Calculated properties

At the r2SCAN+rVV10 level, a polar Pca2_1 Hf0.5Zr0.5O2(001) slab between the Ti faces of two TiN(111) electrodes shorted together (8 cation planes thick, ordered alloy, at -2% biaxial strain, rock-salt TiN strained to fit the film, abrupt single-domain model, polarization counted from cubic fluorite, planes counted from the interface that the polarization points away from) (remark: not checked against measurements) shows a mean cation Bader charge in cation plane 7 of 2.62 e and a mean cation Bader charge in cation plane 8 of 1.84 e.
According to r2SCAN+rVV10, a shorted capacitor of wurtzite Al0.67Sc0.33N (0001) on Pt(111) and under Al(111) (8 cation planes thick, ordered alloy with zigzag chains of the rarer cation, fcc Pt and fcc Al strained to fit the film, abrupt single-domain model, polarized away from the top interface, planes counted from the interface that the polarization points away from) (remark: not checked against measurements; an electrode reconstructed) has a mean cation Bader charge in cation plane 7 of 2.22 e and a mean cation Bader charge in cation plane 8 of 2.18 e.
At the r2SCAN+rVV10 level, a short-circuited SrIrO3(001)/wurtzite AlN(0001)/SrIrO3(001) capacitor with IrO2-terminated electrodes (8 cation planes thick, cubic perovskite SrIrO3 strained to fit the film, single domain, planes counted from the interface that the polarization points away from) (remark: not checked against measurements; an electrode reconstructed; an interface reacted) shows a mean cation Bader charge in cation plane 7 of 2.40 e and a mean cation Bader charge in cation plane 8 of 2.38 e.
According to r2SCAN+rVV10, a shorted SrRuO3(001)/KNbO3(001)/SrRuO3(001) MFM stack (tetragonal P4mm ferroelectric, SrO electrode termination) (17 cation planes thick, ending in NbO2, cubic perovskite SrRuO3 strained to fit the film, abrupt single-domain model, planes counted from the interface that the polarization points away from) (remark: not checked against measurements) has a mean cation Bader charge in cation plane 7 of 2.86 e, a mean cation Bader charge in cation plane 8 of 0.83 e, a mean cation Bader charge in cation plane 9 of 2.86 e, a mean cation Bader charge in cation plane 10 of 0.83 e, a mean cation Bader charge in cation plane 11 of 2.86 e and a mean cation Bader charge in cation plane 12 of 0.83 e.
According to r2SCAN+rVV10, FE BaTiO3 (tetragonal, P4mm, (001) orientation) between the Ru-terminated faces of two RuAl(001) electrodes shorted together (16 cation planes thick, ending in TiO2 below and BaO above, CsCl-type RuAl strained to fit the film, abrupt single-domain model, polarized toward the top interface, planes counted from the interface that the polarization points away from) (remark: not checked against measurements; the electrode is strained by up to 5.9%) has a mean cation Bader charge in cation plane 7 of 2.30 e, a mean cation Bader charge in cation plane 8 of 1.56 e, a mean cation Bader charge in cation plane 9 of 2.30 e, a mean cation Bader charge in cation plane 10 of 1.56 e, a mean cation Bader charge in cation plane 11 of 2.30 e and a mean cation Bader charge in cation plane 12 of 1.56 e.
According to r2SCAN+rVV10, a tetragonal PbTiO3(001) thin film (space group P4mm) with chromium (001) top and bottom electrodes shorted together (17 cation planes thick, ending in TiO2, bcc Cr strained to fit the film, abrupt single-domain model, planes counted from the interface that the polarization points away from) (remark: not checked against measurements) has a mean cation Bader charge in cation plane 7 of 2.30 e, a mean cation Bader charge in cation plane 8 of 1.43 e, a mean cation Bader charge in cation plane 9 of 2.29 e, a mean cation Bader charge in cation plane 10 of 1.43 e, a mean cation Bader charge in cation plane 11 of 2.29 e and a mean cation Bader charge in cation plane 12 of 1.43 e.
According to r2SCAN+rVV10, (0001)-oriented wurtzite AlN between short-circuited (110)-oriented IrAl electrodes (8 cation planes thick, CsCl-type IrAl strained to fit the film, abrupt single-domain model, polarized from bottom to top, with one N moved from the film's outermost layer into the electrode at the top interface, one per 83 Å², neutral cell, planes counted from the interface that the polarization points away from) (remark: not checked against measurements; the electrode is strained by up to 5.8%) has a mean cation Bader charge in cation plane 7 of 2.34 e and a mean cation Bader charge in cation plane 8 of 2.20 e.
According to r2SCAN+rVV10, a polar orthorhombic Hf0.5Zr0.5O2(001) thin film (space group Pca2_1) with silicon-terminated CoSi2(001) top and bottom electrodes shorted together (8 cation planes thick, ordered alloy, fluorite-type CoSi2 strained to fit the film, abrupt single-domain model, polarization counted from cubic fluorite, with 1 O removed for each outermost cation at its top interface, polarized away from the top interface, planes counted from the interface that the polarization points away from) (remark: not checked against measurements; the electrode is strained by up to 5.1%) has a mean cation Bader charge in cation plane 7 of 2.66 e and a mean cation Bader charge in cation plane 8 of 2.30 e.
According to r2SCAN+rVV10, a shorted capacitor of tetragonal (P4mm) BaTiO3 (001) between SrO-ended SrRuO3(001) electrodes (17 cation planes thick, ending in TiO2, at -3% biaxial strain, cubic perovskite SrRuO3 strained to fit the film, abrupt single-domain model, planes counted from the interface that the polarization points away from) (remark: not checked against measurements) has a mean cation Bader charge in cation plane 7 of 2.28 e, a mean cation Bader charge in cation plane 8 of 1.56 e, a mean cation Bader charge in cation plane 9 of 2.28 e, a mean cation Bader charge in cation plane 10 of 1.56 e, a mean cation Bader charge in cation plane 11 of 2.28 e and a mean cation Bader charge in cation plane 12 of 1.56 e.
At the r2SCAN+rVV10 level, a polar Pca2_1 Hf0.5Zr0.5O2(001) slab between the Mo faces of two MoN(0001) electrodes shorted together (8 cation planes thick, ordered alloy, NiAs-type MoN strained to fit the film, abrupt single-domain model, polarization counted from cubic fluorite, planes counted from the interface that the polarization points away from) (remark: not checked against measurements; the electrode is strained by up to 8.1%) shows a mean cation Bader charge in cation plane 7 of 2.66 e and a mean cation Bader charge in cation plane 8 of 2.29 e.
According to r2SCAN+rVV10, a hexagonal wurtzite Al0.75Y0.25N(0001) slab between the Ta-terminated (111) surfaces of two TaN electrodes shorted together (8-cation-layer monodomain film, minority cations ordered in zigzag chains, sharp interfaces, NaCl-type TaN electrodes strained to the film lattice, layer index increasing in the direction of the polarization) (remark: not checked against measurements; the electrode is strained by up to 7.8%; an electrode reconstructed) has a mean cation Bader charge in cation plane 7 of 2.28 e and a mean cation Bader charge in cation plane 8 of 1.78 e.
At the r2SCAN+rVV10 level, a zero-bias MIM junction of FE Hf0.5Zr0.5O2(001) (Pca2_1) with Mo(110) on both sides (8 cation planes thick, ordered alloy, bcc Mo strained to fit the film, abrupt single-domain model, polarization counted from cubic fluorite, with Ta in place of all the outermost cations and 1/2 O added for each outermost cation at its top interface, polarized toward the top interface, planes counted from the interface that the polarization points away from) (remark: not checked against measurements) shows a mean cation Bader charge in cation plane 7 of 2.66 e and a mean cation Bader charge in cation plane 8 of 2.42 e.